Simulation summary

At the transition-state theory on optB88-vdW//r2SCAN+rVV10 level, the reaction MoCl5 → MoCl4* + Cl* at a full inhibitor layer of trimethoxy(phenyl)silane (bound by SiPh(OMe)3 + H* → SiC8H11O2* + CH4O; 1.8 per nm²) on amorphous Al2O3 with 7.2 OH/nm² (lateral cell area 1.11 nm², under 10 Pa of gas) (remark: not checked against measurements; from a constrained structure, not a true saddle; in the adsorbed product the ligand only bridges to the surface; no saddle was found; one patch of a glass that a learned potential made; the product can fall back, so it assumes a further step that takes 1 s; the slab has a lower form; with estimated vibrations) shows a log10 of the net turnover frequency in s⁻¹ at 250 °C, neglecting competing reactions of -3.7, a log10 of the net turnover frequency in s⁻¹ at 400 °C, neglecting competing reactions of -6.0 and a log10 of the net turnover frequency in s⁻¹ at 550 °C, neglecting competing reactions of -7.4.

At the transition-state theory on r2SCAN+rVV10 level, the reaction Mo(CO)6 → Mo(CO)5* + CO at a full inhibitor layer of (dimethylamino)dimethyl(octyl)silane (bound by SiMe2(nOct)(NMe2) + H* → SiC10H23* + C2H7N; 2.8 per nm²), less one molecule per cell, on amorphous SiO2 with 4.1 OH per nm² (1.45 nm² cell, gas at 10 Pa) (remark: not checked against measurements; one patch of a glass that a learned potential made; the reference layer relaxed to a lower form; the slab has a lower form; with estimated vibrations) shows a log10 of the net turnover frequency in s⁻¹ at 150 °C, neglecting competing reactions of -13.1, a log10 of the net turnover frequency in s⁻¹ at 250 °C, neglecting competing reactions of -10.7 and a log10 of the net turnover frequency in s⁻¹ at 350 °C, neglecting competing reactions of -9.1.